Within r2SCAN+rVV10, an O atom (bonded to C; 5.4 Å above the adsorbate-free surface's top heavy atom) of intact adsorbed W(CO)6 on clean monoclinic HfO2(-111) slab (coverage 0.76 per nm²) is found to have an O–C bond length of 1.15 Å.

An O atom (bonded to C) of intact adsorbed CoCp(CO)2 on bare, unpassivated (10-10) GaN (coverage 1.01 per nm²) was studied in r2SCAN+rVV10, where its O–C bond length equals 1.17 Å and its height relative to the topmost heavy atom of the surface before adsorption equals 2.1 Å.